- amorphous GaZnO_x (Ga/Zn = 2/1), Ga atom (bonded to 4 O; 3.70 Å from the defect) at interstitial H (charge -1; as H on metal; nearest metals Ga at 1.6 Å, Zn at 1.8 Å, Zn at 3.0 Å, Ga at 3.4 Å and Ga at 3.4 Å): LAK on r²SCAN geometries (remark: such values missed their lab check; a learned potential made the glass; usually not the lowest form at this charge) C_Q(⁷¹Ga) -14.9 MHz
- amorphous GaZnO_x (Ga/Zn = 5/1), Ga atom (neighbours O at 1.80, 1.86 and 1.94 Å; H at 1.55 Å; nearest metal Ga at 2.84 Å; 1.55 Å from the defect) at interstitial H (charge -1; as H on metal; nearest metals Ga at 1.5 Å, Zn at 2.1 Å, Ga at 2.5 Å, Ga at 2.8 Å and Ga at 2.9 Å): HSE06 on r²SCAN geometries (remark: such values missed their lab check; a learned potential made the glass; usually not the lowest form at this charge) C_Q(⁷¹Ga) 26.9 MHz, quadrupolar asymmetry 0.36